the reaction cyclo[CH(O)CHCHCHCHCH]* → cyclo[CCHCHCH(O)CHCH]* + H* on Ir(100) by r2SCAN+rVV10//rev-vdW-DF2 (remark: not checked against measurements) => surface reaction energy ΔE, each adsorbate in its own cell -0.18 eV
a-SiO2 (1.4 free OH nm⁻²), etch step (*O)3Si(OH) + H2O(g) → (*O)2Si(OH)2 + *OH (H2O breaking the Si-O back bond, with a neighbouring group of the surface as the proton's relay), at the Si that starts bonded to O at 1.62, O at 1.64, O at 1.64 and O at 1.66 Å, whose 1.64 Å bond breaks, 1.45 nm² cell by RPBE//r2SCAN+rVV10 (remark: not checked against measurements; one patch of a glass that a learned potential made; one site of one small amorphous model; other bonds change too; the surface is metastable, as it has a lower form) => product energy minus the sum of the isolated reactant energies -0.04 eV
reaction Al(CH3)(Cp)* → Al(Cp)* + CH3* on Al/Cu-terminated η2-CuAl(001) (axes b < c < a) by optB88-vdW//rev-vdW-DF2 (remark: this method puts whole depositions too far uphill) => surface reaction energy ΔE, each adsorbate in its own cell 0.04 eV
MoBr* dissociation into Mo* and Br* on the Si-terminated (10-11) surface of hexagonal MoSi2 by RPBE//rev-vdW-DF2 (remark: this method puts whole depositions too far uphill; the surface itself rearranges) => surface reaction energy ΔE, each adsorbate in its own cell 0.99 eV